Cr4NbW [F-43m] / r²SCAN / number of electrons in occupied 4d states per Nb atom: 4.2 / niobium 4d band centre (filled states only, Fermi level at zero): -2.59 eV / number of electrons in occupied 5d states per W atom: 4.8 / tungsten 5d band centre (filled states only, Fermi level at zero): -2.66 eV / number of electrons in occupied 3d states per Cr atom: 5.2 / chromium 3d band centre (filled states only, Fermi level at zero): -2.26 eV